Relaxed structures from a DFT study of a Ga dangling bond (backed by three N) near the interface of SiO2 on the polar faces of Al0.25Ga0.75N

They can include metastable forms and reference structures, such as a clean host or a free molecule. Learned potentials proposed many of the starting structures, and made any amorphous part.

A reaction's end (Al20Ga59H8N76O73Si33, net moment 1 μB), relaxed in r2SCAN:
269
Lattice="11.4786 0 0 -0.4415 11.4701 0 0.8757 -0.6175 24.9292" pbc="T T T"
N 2.256 8.835 0.432
N 8.456 7.175 0.478
N 4.578 11.05 0.568
N 9.358 4.152 0.663
N 6.2 4.889 0.731
N 3.253 5.712 0.7
N 0.117 6.442 0.678
N 5.383 7.922 0.665
N 0.989 3.389 0.829
N 10.71 9.557 0.822
N 7.737 10.312 0.813
N 1.826 0.404 0.851
N 10.328 1.131 0.91
N 7.177 1.896 0.85
N 4.084 2.695 0.947
Ga 7.988 5.402 1.236
Ga 1.876 7.025 1.246
Ga 10.25 7.707 1.214
Ga 4.051 9.288 1.2
Ga 6.747 0.076 1.328
Ga 3.694 0.842 1.286
Ga 11.109 4.695 1.315
Ga 7.174 8.507 1.289
Al 1.003 10.059 1.269
Al 0.546 1.652 1.441
Ga 8.964 2.387 1.383
Ga 2.737 3.974 1.414
Al 4.975 6.167 1.36
Al 9.438 10.85 1.407
Ga 5.864 3.163 1.483
N 7.979 5.444 3.221
N 1.921 7.009 3.233
N 10.222 7.716 3.191
N 7.102 8.48 3.235
N 4.052 9.221 3.199
N 1.047 9.979 3.182
N 6.716 0.084 3.278
N 3.671 0.85 3.263
N 0.574 1.643 3.303
N 8.917 2.403 3.324
N 2.754 3.997 3.346
N 11.117 4.688 3.261
N 4.952 6.215 3.26
N 9.388 10.792 3.281
N 5.853 3.203 3.394
Al 5.366 7.984 3.849
Ga 10.725 9.499 3.838
Ga 1.895 0.324 3.859
Ga 10.268 1.123 3.9
Ga 7.153 1.871 3.943
Ga 4.065 2.648 3.927
Ga 0.977 3.435 3.927
Ga 9.337 4.207 3.898
Al 6.262 4.972 3.903
Al 3.207 5.747 3.894
Ga 0.114 6.479 3.853
Ga 8.458 7.218 3.864
Al 2.327 8.756 3.861
Ga 7.604 10.271 3.886
Ga 4.514 11.015 3.898
N 1.872 0.334 5.806
N 10.253 1.116 5.832
N 9.38 4.214 5.843
N 6.257 4.969 5.798
N 3.17 5.757 5.799
N 0.132 6.449 5.827
N 8.453 7.239 5.813
N 5.344 8.024 5.761
N 2.341 8.735 5.784
N 10.707 9.51 5.784
N 7.552 10.307 5.839
N 7.124 1.838 5.878
N 4.048 2.644 5.869
N 0.936 3.444 5.858
N 4.527 11.002 5.867
Ga 0.549 1.622 6.441
Ga 8.914 2.4 6.427
Ga 2.722 3.96 6.441
Al 11.12 4.695 6.424
Al 1.87 6.989 6.413
Ga 10.233 7.733 6.415
Al 4.067 9.248 6.443
Ga 0.993 10.019 6.429
Ga 9.358 10.784 6.405
Al 6.694 0.087 6.45
Ga 3.63 0.838 6.466
Ga 5.83 3.183 6.473
Ga 8.013 5.457 6.488
Ga 4.947 6.244 6.493
Ga 7.108 8.503 6.462
N 6.678 0.109 8.341
N 8.901 2.391 8.346
N 11.115 4.666 8.305
N 1.873 6.979 8.322
N 9.345 10.78 8.336
N 3.587 0.879 8.431
N 0.572 1.581 8.384
N 5.789 3.221 8.43
N 2.751 3.923 8.381
N 7.96 5.431 8.438
N 10.192 7.747 8.353
N 7.059 8.477 8.422
N 4.092 9.221 8.364
N 0.981 10.074 8.392
N 4.993 6.239 8.49
Ga 10.23 1.11 8.931
Al 4.046 2.673 8.94
Ga 0.056 6.465 8.897
Al 1.853 0.346 9.005
Ga 7.134 1.902 9.001
Ga 0.968 3.399 9
Ga 9.348 4.169 8.993
Ga 3.205 5.692 9.036
Ga 2.297 8.774 8.973
Ga 10.667 9.519 8.992
Ga 7.566 10.281 8.953
Ga 4.493 11.029 9.001
Al 6.253 4.941 9.125
Ga 8.431 7.226 9.062
Al 5.356 8.004 9.137
N 10.222 1.136 10.845
N 4.015 2.697 10.794
N 11.571 6.482 10.81
N 1.848 0.353 10.947
N 7.189 1.907 10.943
N 0.938 3.329 10.941
N 9.37 4.11 10.908
N 10.643 9.553 10.942
N 7.573 10.297 10.869
N 3.138 5.731 11.033
N 8.427 7.215 11.004
N 2.253 8.731 10.951
N 4.457 11.013 10.987
N 6.253 4.914 11.087
N 5.293 8.072 11.114
Al 1.797 6.964 11.211
Ga 3.654 0.933 11.343
Ga 9.312 10.842 11.413
Ga 6.697 0.124 11.518
Al 0.475 1.579 11.495
Al 8.938 2.38 11.524
Ga 11.139 4.685 11.478
Ga 5.762 3.071 11.596
Ga 0.928 10.032 11.581
Ga 2.684 3.886 11.662
Ga 8.096 5.397 11.667
Ga 10.226 7.717 11.677
Ga 7.158 8.543 11.66
Al 3.919 9.319 11.712
Ga 4.93 6.22 11.783
O 5.205 2.075 13.092
O 11.682 1.159 13.158
O 9.201 2.191 13.234
H 2.739 3.742 13.18
O 11.399 5.208 13.202
O 6.925 -0.14 13.275
O 3.183 9.598 13.305
O 8.706 5.276 13.373
O 7.641 8.921 13.405
N 0.449 9.928 13.526
O 5.034 6.124 13.612
O 9.136 11.098 13.646
H 10.927 10.073 13.662
Si 10.253 1.196 13.914
H 0.655 9.025 13.945
Si 7.578 10.416 13.993
H 0.917 10.629 14.094
Si 10.111 5.284 14.16
Si 5.331 2.262 14.698
O 6.464 3.436 14.905
Si 3.316 9.186 14.874
Si 4.27 6.281 15.022
O 3.326 7.592 14.967
O 10.137 6.625 15.121
O 3.836 2.595 15.245
O 10.273 4.064 15.213
O 3.166 5.106 15.224
O 4.706 9.827 15.302
O 10.613 1.509 15.46
O 5.762 0.966 15.554
O 7.189 10.547 15.56
O 1.258 3.181 15.672
Si 2.799 3.667 15.854
O 2.058 9.601 15.867
Si 11.156 2.974 15.987
O 7.9 5.557 15.977
Si 5.654 10.925 15.988
Si 7.261 4.043 16.177
O 5.252 6.45 16.337
Si 9.066 6.691 16.322
O 8.764 8.29 16.592
O 11.039 9.705 16.685
O 8.296 2.963 16.796
Si 1.105 9.433 17.198
O 6.123 4.212 17.326
O 3.046 3.791 17.428
Si 9.591 9.425 17.427
O 5.331 10.711 17.537
O 10.78 3.081 17.569
Si 5.755 5.735 17.73
O 9.635 6.206 17.763
O 8.685 10.739 17.77
O 1.177 7.971 17.94
Si 9.246 2.966 18.124
O 1.57 10.578 18.263
O 7.076 6.299 18.537
O 4.509 5.676 18.743
Si 3.249 4.65 18.761
Si 8.595 5.8 18.947
O 10.052 8.94 18.909
O 9.118 1.605 18.965
O 1.96 5.596 18.988
Si 5.601 -0.368 19.084
Si 8.639 0.078 19.122
O 8.76 4.188 19.089
O 4.634 0.935 19.209
Si 1.501 7.11 19.307
O 7.085 0.08 19.492
Si 1.833 -0.305 19.776
O 3.536 3.497 19.841
O 2.196 1.261 19.919
O 4.626 9.758 19.856
O 2.705 7.907 20.032
Si 3.681 1.916 20.105
O 11.36 10.894 20.239
O 9.047 6.531 20.307
O 11.713 6.874 20.315
Si 10.141 9.849 20.261
O 8.851 10.79 20.397
Si 3.401 9.177 20.755
O 2.335 10.391 20.831
Si 10.327 7.126 21.104
O 10.248 8.718 21.386
O 4.336 1.941 21.573
O 5.754 -0.25 22.096
O 3.682 8.699 22.29
Si 5.233 1.161 22.634
O 10.162 6.451 22.605
O 6.169 8.623 23.134
O 5.328 4.17 23.222
O 1.56 7.301 23.201
O 11.475 4.24 23.271
O 2.73 4.698 23.316
O 6.437 1.924 23.411
O 10.155 1.907 23.359
O 8.759 4.106 23.353
O 7.398 6.25 23.376
O 8.169 -0.568 23.544
O 1.519 0.88 23.473
O 4.671 6.595 23.512
O 8.744 8.327 23.518
Si 2.677 8.386 23.545
Ga 5.987 10.352 23.519
O 1.951 9.857 23.648
O 10.308 10.357 23.607
Ga 7.001 3.718 23.721
Ga 1.164 5.566 23.654
Si 8.956 6.742 23.662
O 4.102 0.636 23.753
Si 10.181 3.452 23.775
Si 4.18 5.066 23.825
Si 6.139 7.223 23.815
Ga 11.251 0.598 23.859
Si 2.676 -0.064 24.02
Si 8.834 9.853 23.971
H 1.896 2.76 24.733
H 11.534 9.033 24.73
H 8.006 1.254 24.754
H 5.053 2.132 24.865

A reaction's end (Al20Ga59H8N76O73Si33, net moment 1 μB), relaxed in r2SCAN:
269
Lattice="11.4786 0 0 -0.4415 11.4701 0 0.8757 -0.6175 24.9292" pbc="T T T"
N 2.242 8.856 0.426
N 8.44 7.197 0.481
N 4.564 11.072 0.564
N 9.343 4.172 0.66
N 6.187 4.909 0.724
N 3.239 5.733 0.692
N 0.102 6.461 0.674
N 5.37 7.943 0.66
N 1.813 0.426 0.848
N 7.164 1.916 0.846
N 0.974 3.408 0.824
N 10.696 9.577 0.819
N 7.724 10.333 0.813
N 10.314 1.151 0.911
N 4.072 2.713 0.939
Ga 7.974 5.422 1.236
Ga 1.862 7.044 1.239
Ga 10.236 7.727 1.212
Ga 4.037 9.308 1.193
Ga 6.733 0.096 1.325
Ga 3.682 0.862 1.284
Ga 11.095 4.714 1.311
Ga 7.16 8.528 1.29
Al 0.99 10.079 1.264
Al 0.533 1.672 1.441
Ga 8.95 2.408 1.381
Ga 2.724 3.992 1.403
Al 4.962 6.188 1.353
Al 9.425 10.868 1.407
Ga 5.851 3.184 1.479
N 7.967 5.463 3.221
N 1.908 7.027 3.226
N 10.209 7.735 3.188
N 7.092 8.499 3.235
N 4.041 9.239 3.194
N 1.034 9.998 3.179
N 6.706 0.103 3.275
N 3.659 0.868 3.261
N 0.563 1.661 3.303
N 8.905 2.422 3.324
N 2.741 4.014 3.335
N 11.104 4.705 3.256
N 4.941 6.233 3.252
N 9.377 10.808 3.28
N 5.842 3.222 3.39
Ga 0.099 6.495 3.846
Al 5.356 8 3.844
Ga 10.713 9.515 3.838
Ga 1.884 0.341 3.856
Ga 10.254 1.139 3.896
Ga 7.14 1.889 3.942
Ga 4.053 2.67 3.921
Ga 0.966 3.456 3.924
Ga 9.326 4.226 3.899
Al 6.25 4.991 3.901
Al 3.197 5.763 3.883
Ga 8.448 7.236 3.867
Al 2.316 8.773 3.853
Ga 7.592 10.288 3.886
Ga 4.505 11.033 3.891
N 1.864 0.35 5.806
N 10.24 1.128 5.828
N 9.369 4.23 5.845
N 6.246 4.986 5.796
N 3.161 5.77 5.783
N 0.114 6.464 5.817
N 8.447 7.257 5.818
N 5.338 8.037 5.755
N 2.331 8.75 5.777
N 10.697 9.522 5.787
N 7.544 10.323 5.84
N 7.113 1.853 5.877
N 4.039 2.665 5.863
N 0.926 3.466 5.854
N 4.522 11.019 5.861
Ga 0.534 1.643 6.427
Ga 8.903 2.414 6.425
Ga 2.712 3.981 6.445
Al 11.109 4.715 6.431
Al 1.855 6.995 6.393
Ga 10.228 7.744 6.427
Al 4.063 9.263 6.428
Ga 0.983 10.031 6.423
Ga 9.349 10.797 6.406
Al 6.689 0.101 6.454
Ga 3.63 0.858 6.451
Ga 5.821 3.201 6.471
Ga 8.001 5.475 6.488
Ga 4.93 6.259 6.493
Ga 7.099 8.519 6.466
N 6.677 0.12 8.348
N 8.893 2.4 8.343
N 11.103 4.685 8.314
N 1.854 6.974 8.281
N 4.093 9.233 8.343
N 9.341 10.788 8.341
N 3.594 0.901 8.417
N 0.556 1.599 8.367
N 5.783 3.236 8.429
N 2.742 3.942 8.384
N 7.946 5.448 8.438
N 10.191 7.757 8.374
N 7.054 8.492 8.43
N 0.976 10.084 8.398
N 4.973 6.256 8.485
Al 1.854 0.381 8.945
Ga 10.22 1.118 8.935
Al 4.041 2.698 8.938
Ga 0.069 6.479 8.94
Ga 2.304 8.739 8.924
Ga 7.129 1.919 9.004
Ga 0.959 3.411 8.995
Ga 9.331 4.181 8.985
Ga 10.653 9.531 8.992
Ga 7.567 10.293 8.974
Ga 4.488 11.035 8.989
Al 6.233 4.962 9.119
Ga 3.174 5.724 9.064
Ga 8.422 7.237 9.07
Al 5.347 8.014 9.13
N 10.215 1.134 10.842
N 4.012 2.713 10.799
N 11.572 6.483 10.845
N 1.859 0.388 10.888
N 7.187 1.92 10.948
N 0.926 3.322 10.938
N 9.337 4.114 10.9
N 2.271 8.712 10.864
N 7.592 10.306 10.891
N 3.118 5.754 11.031
N 8.412 7.227 11.017
N 10.666 9.567 11.005
N 4.45 11.017 10.988
N 6.228 4.934 11.078
N 5.277 8.086 11.109
Ga 3.659 0.947 11.312
Ga 0.998 10.047 11.29
Ga 11.108 4.675 11.439
Ga 6.7 0.134 11.513
Al 0.466 1.567 11.492
Al 8.944 2.381 11.536
Al 1.776 6.987 11.472
Ga 9.323 10.856 11.505
Ga 5.765 3.093 11.598
Ga 2.675 3.913 11.646
Ga 8.062 5.401 11.658
Ga 10.211 7.711 11.693
Ga 7.133 8.554 11.667
Al 3.888 9.317 11.686
Ga 4.903 6.233 11.781
O 11.704 1.002 13.119
O 5.234 2.154 13.121
O 9.292 2.182 13.232
H 2.69 3.803 13.174
O 11.232 4.993 13.228
O 2.998 9.516 13.234
O 6.898 -0.076 13.278
O 8.56 5.213 13.396
N 1.453 7.011 13.371
O 7.532 8.938 13.427
H 0.967 6.115 13.57
O 5.01 6.19 13.626
H 0.766 7.714 13.644
O 9.082 11.084 13.66
Si 10.301 1.131 13.913
H 2.232 7.11 14.02
Si 7.508 10.438 14.005
Si 9.954 5.184 14.187
Si 5.329 2.389 14.716
Si 3.208 9.325 14.842
O 6.441 3.573 14.931
Si 4.353 6.366 15.085
O 10.081 6.571 15.088
O 3.558 7.779 15.121
O 4.442 10.277 15.133
O 3.816 2.735 15.204
O 10.154 4.03 15.295
O 3.141 5.271 15.266
O 10.692 1.499 15.44
O 7.05 10.551 15.558
O 5.828 1.172 15.654
O 1.225 3.329 15.659
Si 2.779 3.79 15.841
O 1.906 9.583 15.8
Si 5.994 -0.396 15.967
Si 11.146 2.979 15.995
O 7.901 5.549 16.046
Si 7.255 4.045 16.243
Si 9.06 6.691 16.337
O 5.329 6.427 16.396
O 8.719 8.282 16.571
O 10.951 9.732 16.707
O 8.273 2.929 16.829
Si 1.02 9.461 17.17
O 3.06 3.846 17.412
O 6.14 4.191 17.42
Si 9.513 9.426 17.427
O 5.2 10.713 17.488
O 10.783 3.032 17.582
Si 5.777 5.718 17.808
O 9.653 6.239 17.781
O 8.604 10.74 17.756
O 1.114 8.005 17.934
Si 9.247 2.942 18.14
O 1.526 10.605 18.223
O 7.095 6.292 18.603
Si 3.224 4.68 18.766
O 4.505 5.683 18.792
O 1.933 5.631 18.948
O 9.945 8.922 18.911
Si 5.522 -0.341 19.038
O 9.102 1.593 18.996
Si 8.626 5.8 18.969
Si 8.575 0.078 19.113
O 8.798 4.189 19.09
O 4.562 0.966 19.175
Si 1.474 7.14 19.287
O 7.011 0.112 19.423
Si 1.764 -0.299 19.743
O 3.45 3.51 19.841
O 4.567 9.801 19.842
O 2.136 1.262 19.924
O 2.699 7.914 19.997
Si 3.618 1.928 20.097
Si 10.068 9.851 20.246
O 11.277 10.907 20.17
O 9.068 6.513 20.34
O 11.714 6.902 20.33
O 8.761 10.771 20.392
Si 3.352 9.196 20.735
O 2.245 10.374 20.804
Si 10.332 7.147 21.125
O 10.229 8.74 21.385
O 4.304 1.95 21.552
O 5.738 -0.228 22.087
O 3.649 8.723 22.269
Si 5.21 1.183 22.618
O 10.172 6.485 22.633
O 6.146 8.647 23.128
O 5.315 4.198 23.211
O 1.541 7.323 23.199
O 8.745 4.127 23.346
O 11.463 4.253 23.267
O 2.715 4.724 23.309
O 6.413 1.949 23.393
O 10.136 1.925 23.36
O 7.387 6.274 23.373
O 8.153 -0.545 23.545
O 1.502 0.902 23.472
O 4.657 6.62 23.506
O 8.723 8.35 23.517
Si 2.659 8.408 23.536
Ga 5.97 10.378 23.512
Ga 1.145 5.586 23.649
O 1.936 9.88 23.646
O 10.292 10.377 23.607
O 4.084 0.659 23.743
Ga 6.985 3.739 23.711
Si 8.944 6.767 23.669
Si 10.165 3.471 23.771
Si 4.165 5.091 23.817
Si 6.126 7.246 23.809
Ga 11.235 0.618 23.86
Si 2.66 -0.041 24.017
Si 8.818 9.875 23.971
H 7.997 1.274 24.75
H 1.878 2.776 24.727
H 11.52 9.052 24.727
H 5.045 2.147 24.857

A reaction's end (Al20Ga59H8N76O73Si33, net moment 1 μB), relaxed in HSE06:
269
Lattice="11.4786 0 0 -0.4415 11.4701 0 0.8757 -0.6175 24.9292" pbc="T T T"
N 2.264 8.836 0.444
N 8.459 7.18 0.485
N 4.58 11.053 0.583
N 9.361 4.156 0.673
N 6.202 4.89 0.739
N 3.257 5.713 0.707
N 0.123 6.443 0.69
N 5.387 7.925 0.678
N 0.992 3.39 0.841
N 10.715 9.559 0.833
N 7.738 10.312 0.833
N 1.833 0.406 0.866
N 10.328 1.136 0.923
N 7.178 1.899 0.863
N 4.087 2.693 0.957
Ga 7.988 5.406 1.238
Ga 10.255 7.709 1.221
Ga 4.055 9.29 1.208
Ga 6.749 0.079 1.34
Ga 3.699 0.843 1.302
Ga 11.112 4.696 1.323
Ga 1.882 7.027 1.253
Ga 7.177 8.506 1.297
Al 1.008 10.059 1.274
Al 0.548 1.652 1.45
Ga 8.964 2.392 1.391
Ga 2.742 3.974 1.419
Al 4.978 6.168 1.366
Al 9.443 10.853 1.414
Ga 5.863 3.167 1.492
N 7.979 5.445 3.223
N 1.921 7.009 3.237
N 10.222 7.715 3.196
N 7.102 8.48 3.24
N 4.053 9.222 3.205
N 1.049 9.978 3.188
N 6.715 0.086 3.287
N 3.672 0.851 3.275
N 0.575 1.643 3.31
N 8.916 2.405 3.331
N 11.117 4.689 3.267
N 4.952 6.215 3.264
N 9.388 10.792 3.286
N 5.852 3.204 3.402
N 2.755 3.998 3.351
Ga 10.725 9.498 3.836
Ga 1.896 0.323 3.86
Ga 10.266 1.123 3.898
Ga 7.152 1.871 3.948
Ga 4.065 2.651 3.933
Ga 0.977 3.437 3.928
Ga 9.336 4.208 3.9
Al 6.262 4.972 3.905
Al 3.207 5.748 3.898
Ga 0.115 6.479 3.855
Ga 8.456 7.217 3.867
Al 5.365 7.984 3.851
Al 2.329 8.753 3.863
Ga 7.602 10.271 3.887
Ga 4.514 11.014 3.904
N 1.87 0.333 5.806
N 10.249 1.115 5.83
N 9.376 4.213 5.843
N 6.255 4.967 5.798
N 3.169 5.754 5.8
N 0.129 6.448 5.827
N 8.45 7.238 5.813
N 5.342 8.021 5.761
N 2.338 8.732 5.784
N 10.703 9.508 5.781
N 7.548 10.305 5.838
N 7.121 1.838 5.88
N 4.046 2.642 5.873
N 0.935 3.443 5.857
N 4.522 11 5.87
Al 6.691 0.084 6.448
Ga 0.545 1.621 6.434
Ga 8.911 2.398 6.424
Ga 2.719 3.958 6.44
Al 11.117 4.692 6.421
Al 1.868 6.985 6.41
Ga 10.23 7.731 6.411
Al 4.067 9.244 6.438
Ga 0.988 10.016 6.42
Ga 9.354 10.783 6.399
Ga 3.627 0.836 6.466
Ga 5.826 3.183 6.472
Ga 8.01 5.456 6.486
Ga 4.945 6.242 6.489
Ga 7.105 8.502 6.458
N 6.671 0.106 8.337
N 8.895 2.388 8.342
N 11.109 4.66 8.3
N 1.869 6.974 8.318
N 10.186 7.743 8.346
N 9.338 10.777 8.328
N 3.582 0.873 8.433
N 0.563 1.579 8.375
N 5.784 3.219 8.427
N 2.746 3.92 8.379
N 7.955 5.428 8.434
N 7.054 8.474 8.416
N 4.088 9.215 8.356
N 0.973 10.068 8.378
N 4.99 6.235 8.482
Ga 10.223 1.106 8.919
Al 4.042 2.672 8.935
Ga 11.529 6.46 8.884
Ga 7.56 10.278 8.945
Al 1.839 0.34 8.986
Ga 7.129 1.9 8.993
Ga 0.963 3.395 8.992
Ga 9.341 4.165 8.986
Ga 3.204 5.687 9.028
Ga 2.293 8.772 8.957
Ga 10.659 9.516 8.979
Ga 4.49 11.018 8.992
Al 6.249 4.94 9.124
Ga 8.424 7.222 9.055
Al 5.353 7.998 9.128
N 10.211 1.13 10.83
N 4.011 2.686 10.792
N 11.566 6.477 10.795
N 1.83 0.343 10.923
N 7.181 1.901 10.932
N 0.929 3.325 10.931
N 9.363 4.108 10.9
N 2.242 8.728 10.926
N 10.63 9.55 10.927
N 7.564 10.296 10.858
N 3.133 5.728 11.022
N 8.42 7.212 10.995
N 4.445 11.001 10.982
N 6.246 4.913 11.085
N 5.289 8.065 11.1
Al 1.792 6.961 11.18
Ga 3.63 0.916 11.286
Ga 9.301 10.839 11.402
Ga 6.688 0.12 11.509
Al 0.463 1.572 11.472
Al 8.933 2.376 11.507
Ga 11.132 4.682 11.471
Ga 5.761 3.068 11.592
Ga 2.676 3.881 11.648
Ga 7.151 8.543 11.646
Ga 0.915 10.023 11.558
Ga 8.092 5.395 11.663
Ga 10.221 7.713 11.658
Al 3.908 9.298 11.697
Ga 4.922 6.22 11.778
O 11.675 1.142 13.131
O 5.234 2.121 13.11
O 9.207 2.191 13.213
H 2.731 3.741 13.171
O 11.386 5.224 13.187
O 6.918 -0.134 13.264
O 3.168 9.498 13.296
O 8.708 5.283 13.368
O 7.628 8.931 13.388
N 0.446 9.922 13.502
O 5.013 6.169 13.609
H 10.927 10.076 13.638
O 9.123 11.101 13.631
Si 10.252 1.193 13.891
H 0.643 9.017 13.914
Si 7.564 10.42 13.98
H 0.919 10.615 14.071
Si 10.109 5.29 14.156
Si 5.346 2.293 14.709
O 6.459 3.477 14.933
Si 3.305 9.179 14.884
Si 4.286 6.278 15.039
O 10.134 6.623 15.123
O 3.371 7.602 15.081
O 10.292 4.068 15.201
O 3.176 5.104 15.203
O 3.846 2.598 15.257
O 4.648 9.926 15.272
O 10.625 1.514 15.431
O 7.167 10.538 15.545
O 5.805 1.011 15.571
O 1.268 3.179 15.665
Si 2.805 3.674 15.847
O 2.029 9.593 15.853
Si 11.167 2.972 15.969
O 7.911 5.556 15.997
Si 5.645 10.956 15.98
Si 7.274 4.047 16.203
O 5.282 6.395 16.347
Si 9.072 6.689 16.331
O 8.764 8.284 16.597
O 11.032 9.696 16.694
O 8.32 2.964 16.789
Si 1.097 9.428 17.195
O 3.043 3.821 17.419
O 6.162 4.191 17.378
Si 9.586 9.419 17.431
O 5.326 10.714 17.527
O 10.795 3.065 17.553
Si 5.773 5.712 17.755
O 9.643 6.21 17.769
O 8.683 10.734 17.764
O 1.181 7.976 17.952
Si 9.266 2.96 18.115
O 1.565 10.58 18.249
O 7.089 6.288 18.56
Si 3.25 4.651 18.764
O 4.519 5.663 18.758
O 10.039 8.938 18.912
O 9.124 1.601 18.954
O 1.966 5.599 19.004
Si 8.611 5.79 18.951
Si 5.604 -0.37 19.075
Si 8.641 0.077 19.112
O 8.79 4.181 19.083
O 4.64 0.931 19.208
Si 1.51 7.114 19.314
O 7.089 0.075 19.479
Si 1.832 -0.315 19.765
O 3.527 3.483 19.828
O 2.203 1.246 19.919
O 4.631 9.764 19.858
O 2.726 7.899 20.027
Si 3.684 1.907 20.101
O 11.362 10.883 20.229
O 9.067 6.515 20.311
O 11.725 6.894 20.331
Si 10.136 9.85 20.256
O 8.855 10.801 20.389
Si 3.407 9.172 20.752
O 2.329 10.372 20.814
Si 10.331 7.133 21.108
O 10.233 8.723 21.384
O 4.34 1.94 21.567
O 5.761 -0.238 22.119
O 3.678 8.701 22.289
Si 5.229 1.171 22.641
O 10.158 6.469 22.612
O 5.342 4.203 23.219
O 1.575 7.303 23.223
O 6.164 8.63 23.159
O 11.472 4.259 23.287
O 2.742 4.703 23.329
O 6.42 1.943 23.423
O 10.17 1.92 23.371
O 8.762 4.112 23.371
O 7.401 6.261 23.389
O 1.52 0.875 23.502
O 4.67 6.61 23.534
O 8.738 8.334 23.536
Ga 5.992 10.36 23.535
O 8.173 -0.564 23.574
Si 2.69 8.387 23.555
O 10.306 10.358 23.643
Ga 7.002 3.727 23.726
Ga 1.177 5.568 23.667
Si 8.956 6.752 23.672
O 1.971 9.859 23.669
O 4.098 0.648 23.759
Si 10.185 3.463 23.787
Si 4.189 5.078 23.834
Si 6.142 7.228 23.831
Ga 11.251 0.601 23.874
Si 2.683 -0.062 24.038
Si 8.833 9.855 23.996
H 1.897 2.752 24.747
H 11.539 9.041 24.743
H 8.006 1.254 24.769
H 5.061 2.12 24.876
